Within r²SCAN+rVV10, C$_2$H$_4$ adsorbed on hydroxylated wurtzite ZnO(0001) with 5.6 bridging OH per nm² (associative (non-dissociative) adsorption at 0.92 nm⁻²) (remark: not checked against measurements; the slab has an unscreened polarization field; a bond of the surface opens) is found to have an adsorption energy E$_{ads}$ (negative = exothermic) of -0.66 eV.

Within r²SCAN+rVV10//rev-vdW-DF2, MoCl4 adsorbed on Mo(321) precovered with 5.4 Si per nm² (1.11 nm² cell) (remark: the same calculation in rev-vdW-DF2 missed its lab check on clean surfaces; it may split as it lands) is found to have an E$_{ads}$ (negative if bound) of -3.73 eV.

Within RPBE//rev-vdW-DF2, Ru(EtCp)(dmpd) adsorbed on Ru(10-15) precovered with 1.2 (EtCp) per nm² (1.69 nm² cell, dmpd: 2,4-dimethylpentadienyl) (remark: the same calculation in rev-vdW-DF2 missed its lab check on clean surfaces) is found to have an E$_{ads}$ (negative if bound) of -0.70 eV and a ΔΔE_ads vs. clean surface (positive = weaker binding) of 0.84 eV.

Within rev-vdW-DF2, H2 adsorbed on Si-terminated tetragonal WSi2(112) precovered with 9.6 Cl per nm² (1.24 nm² cell) (remark: this method missed its lab check on clean surfaces; a stray imaginary mode, so a lower structure may lie near; the surface itself rearranges; the layer rearranges into a lower form than its reference; the search may have missed a lower arrangement of the layer; may include a further rebuilding of the surface) is found to have an E$_{ads}$ (negative if bound) of -0.04 eV and a ΔΔE_ads vs. clean surface (positive = weaker binding) of 0.02 eV.